Simulation summary

When the recoil ejection of AlF from the surface of AlN(0001), with NH2 on three in four of the top Al atoms and NH3 on the rest, then modified (NH2 replaced by F: 1.0 per nm²) (center-of-mass impulse on AlF along the outward normal, with its Al atom 2.52 Å below the highest atom and 3 Al-N bonds to the substrate, cell area 1.00 nm², T = 0 K) is calculated with r2SCAN molecular dynamics (remark: not checked against measurements), the estimated asymptotic outward kinetic energy of AlF for an initial recoil energy of 17.76 eV is 3.65 eV.